Simulation summary

AlB2-type yttrium diboride; r2SCAN; vibrational Helmholtz free energy at 50 K 75 meV atom⁻¹; vibrational Helmholtz free energy at 100 K 74 meV atom⁻¹; vibrational Helmholtz free energy at 200 K 68 meV atom⁻¹; vibrational Helmholtz free energy at 298 K 56 meV atom⁻¹; vibrational Helmholtz free energy at 600 K -17 meV atom⁻¹; vibrational Helmholtz free energy at 1000 K -168 meV atom⁻¹